DFT results

We ran MACE-MPA-0 (machine-learned potential) on Ga2AlPAs2 in Pm, No. 6 (remark: without LO-TO splitting) and found that its highest zone-center phonon is 390 cm⁻¹.